DFT results

According to PBEsol on HSE06 geometries, Sr on Hf's site in monoclinic HfO2 [P21/c] (charge -1, spin 1/2, about C1 symmetry, nucleus: Hf with 7 O at 2.03 to 2.28 Å, 3.89 Å from the atom with the most spin) (remark: this charge is never the stable one; the isotropic part lacks core polarization) has a Hf-177 isotropic HFCC of 3.38 MHz and a dipolar ¹⁷⁷Hf hyperfine coupling constant T (A∥ = a_iso + 2T) of 3.83 MHz.